Calculated properties

Formula & Space group & System & Theory & Remark & Result \\
\hline
cubic Mg6TiO8 & Fm-3m & nitrogen replacing oxygen (N_{O}), atomic position 24e: 0.23, 0, 0 & r2SCAN with HSE06 band edges & - & ε(3+/2+) − Ev 0.00 eV; Ec − ε(3+/2+) 5.47 eV \\
monoclinic ferrous dihydrogen pyrophosphate & C2/c & 300 K & r2SCAN+U & - & lattice thermal conductivity 3.6 W/mK; κL (isotopically pure) 3.6 W/mK; κL at 100 nm grain size 2.9 W/mK; lattice thermal diffusivity αL 1.6 mm²/s; heat-capacity-weighted relative anharmonic linewidth (% of phonon frequency) 2.1 \\
hexagonal HfOsSi & P-62m & 189Os Mössbauer spectroscopy & r²SCAN & - & δ(Os) relative to the ¹⁸⁹Ir source -0.07 mm/s; e²qQ for Os 11.69 mm/s; EFG Vzz (Os) 16.4 ×10²¹ V/m²; EFG asymmetry parameter η at the Os site 0.34 \\
monoclinic AgBSe2 & C2/c & - & HSE06 + SOC & - & intrinsic Seebeck coefficient at 900 K 86 uV/K \\
hexagonal LiBaP & P6_3/mmc & - & r2SCAN + SOC & - & equilibrium electron-hole pair density of the undoped crystal at 600 K 2.2e+14 per cm³ \\
Cu2MgGeSe4 & I-42m & - & r²SCAN & - & hole polaron effective mass 0.72 mₑ \\
AuSb2S2 & P21/m & - & r2SCAN + SOC & The undoped crystal's own electrons and holes change the coefficient by 10 μV/K or more up to 10²¹ per cm³ at 300 K, up to 10²¹ at 600 K and up to 10²¹ at 900 K, and the second set's often at heavier doping and lower temperature too. Those values hang on the overlap, and on giving electrons and holes the same relaxation time. r2SCAN can close a real gap. HSE06 gives these bands no gap & thermoelectric power of the undoped crystal at 600 K with density-of-states scattering 15 uV/K; thermoelectric power of the undoped crystal at 900 K with density-of-states scattering 15 uV/K \\
orthorhombic Mg2InSbN4 & Pmn2_1 & oxygen replacing nitrogen (O_{N}), 2a position, fractional coordinates 0, 0.68, 0.63, equilibrated with the crystal's decomposition phases & r2SCAN with HSE06 band edges & - & defect formation energy with EF halfway between the VBM and CBM 0.74 eV \\